With binary-encounter-Bethe (BEB) theory on G0W0 levels//ωB97X-D3(BJ), we obtain for gaseous Zr(MeCp)2(OMe) (name: methoxobis(methylcyclopentadienyl)zirconium) (remark: not checked against measurements) a total electron-impact ionization cross section at 8 eV of 0.708 Å², a total electron-impact ionization cross section at 10 eV of 2.28 Å², a total electron-impact ionization cross section at 12 eV of 4.50 Å², a total electron-impact ionization cross section at 15 eV of 8.98 Å², a total electron-impact ionization cross section at 20 eV of 17.8 Å² and a total electron-impact ionization cross section at 30 eV of 30.1 Å².

With binary-encounter-Bethe (BEB) theory on G0W0 levels//ωB97X-D3(BJ), we obtain for gaseous W(NH2)2 (name: diamidotungsten) (remark: not checked against measurements; a ground state's spin is unsure) a total electron-impact ionization cross section at 8 eV of 0.166 Å², a total electron-impact ionization cross section at 10 eV of 1.09 Å², a total electron-impact ionization cross section at 12 eV of 2.41 Å², a total electron-impact ionization cross section at 15 eV of 4.27 Å², a total electron-impact ionization cross section at 20 eV of 7.06 Å² and a total electron-impact ionization cross section at 30 eV of 10.4 Å².

With binary-encounter-Bethe (BEB) theory on Hartree-Fock orbitals with an ωB97M-V threshold, we obtain for gaseous Sc(NH2) (name: amidoscandium) (remark: not checked against measurements; its ionization threshold is unsure) a total electron-impact ionization cross section at 8 eV of 1.34 Å², a total electron-impact ionization cross section at 10 eV of 2.51 Å², a total electron-impact ionization cross section at 12 eV of 3.52 Å², a total electron-impact ionization cross section at 15 eV of 4.73 Å² and a total electron-impact ionization cross section at 20 eV of 6.24 Å².

Calculations on gaseous GaMe(O2CH) (name: (formato)(methyl)gallium) with binary-encounter-Bethe (BEB) theory on G0W0 levels//ωB97X-D3(BJ) (remark: not checked against measurements) yield a total electron-impact ionization cross section at 8 eV of 0.00188 Å², a total electron-impact ionization cross section at 10 eV of 0.241 Å², a total electron-impact ionization cross section at 12 eV of 0.565 Å², a total electron-impact ionization cross section at 15 eV of 1.54 Å², a total electron-impact ionization cross section at 20 eV of 3.84 Å² and a total electron-impact ionization cross section at 30 eV of 7.30 Å².

Calculations on gaseous Ni(dmae)2 (name: bis(2-dimethylaminoethoxo)nickel) with binary-encounter-Bethe (BEB) theory on Hartree-Fock orbitals with an ωB97M-V threshold (remark: not checked against measurements) yield a total electron-impact ionization cross section at 8 eV of 0.229 Å², a total electron-impact ionization cross section at 10 eV of 0.587 Å², a total electron-impact ionization cross section at 12 eV of 1.33 Å², a total electron-impact ionization cross section at 15 eV of 3.26 Å², a total electron-impact ionization cross section at 20 eV of 8.49 Å² and a total electron-impact ionization cross section at 30 eV of 17.4 Å².